* C on O's site in a stack of amorphous ZrO2 between TiN(001) electrodes with 5.2 more O per nm², 1.0 Å from the electrode's outer plane at interface 1, at a site bonded to 1 Ti + 2 Zr, 8.6×10¹³ per cm²: LAK (remark: one site in one model; the defect moves or rebonds away from this site; includes another atom's leaving its site; includes a wider rearrangement of the stack; another form of the defect shifts it differently; only its sign was checked against measurements) change in electron barrier height, ΔΦB,n (positive = higher EWF) -0.18 eV
* interstitial Cl in a stack of amorphous HfO2 sandwiched between TiN(001) electrodes, 2.3 angstrom from the electrode's outer atomic plane at interface no. 1, 8.6×10¹³ per square centimetre: r²SCAN (remark: one site in one model; the defect moves or rebonds away from this site; includes a wider rearrangement of the stack; only its sign was checked against measurements) change in electron barrier height, ΔΦB,n (positive = higher EWF) 0.07 eV
* an O vacancy in a stack of monoclinic HfO2(010) between Mo(110) electrodes, 4.1 Å from the electrode's outer plane at interface 2, in the monoclinic HfO2, at a site bonded to 4 Hf, 9.4×10¹³ per cm²: HSE06 (remark: one site in one model; only metastable here; only its sign was checked against measurements) change in electron barrier height, ΔΦB,n (positive = higher EWF) 0.01 eV
* C on N's site in a stack of amorphous HfO2 and amorphous SiO2 between TiN(001) electrodes with 1.7 more O per nm², in the electrode's outer plane at interface 1 (with the amorphous HfO2), at a site bonded to 5 Ti, 8.6×10¹³ per cm²: r²SCAN (remark: one site in one model; only its sign was checked against measurements) change in electron barrier height, ΔΦB,n (positive = higher EWF) -0.01 eV